Computed values

Calculations on monoclinic FeTe₂Tl (C2/c, No. 15) with r2SCAN+rVV10 yield a modulus of elasticity in shear of 8 GPa and a Young's modulus E of 22 GPa. With DFT (r2SCAN), we obtain for the (10-12) surface of Ti3C (P63/mmc) a workfunction of 3.43 eV. With DFT (r2SCAN), we obtain for Na2Mn2S3 (C2/c) an E_form of -1.25 eV/atom. Calculations on triclinic NiO₆SbSc₂ (P1̄, No. 2) with r2SCAN+U+rVV10 yield a mass density of 4.93 g/cm³ and a ΔE vs. competing phases of 52 meV atom⁻¹. Calculations on orthorhombic AuLaO₄Ru (Pmc2₁, No. 26) with DFT (r2SCAN) yield an E_form of -1.85 eV/atom. With DFT (r2SCAN), we obtain for monoclinic Al₂O₄Pd (P2/m, No. 10) a net magnetic moment μ of 0.00 Bohr magnetons per atom. Calculations on monoclinic Fe₃O₈Re (C2, No. 5) with DFT (r2SCAN) yield a theoretical VBM–CBM gap of 0.77 eV. Calculations on monoclinic CoNi₂P (C2, No. 5) with r2SCAN+rVV10 yield a volume of 10.5 A^3/atom.